DFT results

formula  symmetry  functional  formation energy from the elements [eV atom⁻¹]
CsKAuF₆  Cm  DFT (r2SCAN)  -2.05
C₇H₁₃N₃O₃  P2₁  r²SCAN+rVV10  -0.40
ScRu5Ga6  Immm  DFT (r2SCAN)  -0.41
Cs2CaNb2O7  I4/mmm  DFT (r2SCAN)  -2.80
PdAu₁₄Ga  Amm2  DFT (r2SCAN)  -0.05
CsCoIO₆  P312  DFT (r2SCAN)  -0.91
Mg8Pt2Si  Immm  DFT (r2SCAN)  -0.44
C₆H₆FeN₃O₂S  P-1  r²SCAN+rVV10  -0.09
TlCoMnSe3  P21/m  DFT (r2SCAN)  -0.53
Sc₆Pd₂Si  P-62m  DFT (r2SCAN)  -0.59
C13H17ClN4O3  P-1  r²SCAN+rVV10  -0.18
BaMgZn2  Pnma  DFT (r2SCAN)  -0.16